DFT results

Q: What does PBEsol on r2SCAN+rVV10 geometries give for a free-standing (001) film of 6 cation layers cut from monoclinic (P21/c) HfO2 (2×1 cell, bare, doped with 2 Al for Hf and 1 O vacancy per 53 Å² cell, dopants in the outermost cation layer) (remark: not checked against measurements)?
A: The Al solution energy referenced to α-Al2O3 and m-HfO₂ is 0.143 eV per Al and the vacuum-level offset of the doped film minus that of the undoped film (dopant-side face relative to the opposite face) is 0.35 eV.